DFT results

[r2SCAN+rVV10] Mg2FeTaO6 (space group R3), neutral antisite tantalum on the iron sublattice (Ta_Fe), 40-atom supercell (remark: not the ground state): total spin moment m_s of the cell = 13 Bohr magnetons, maximum local spin moment = 3.655 Bohr magnetons
[r2SCAN-L] TiW2 (space group Fd-3m), zirconium incorporated on the titanium sublattice (Zr_Ti), on 1 of 8 sublattice sites: substitution energy E_sub = -0.52 eV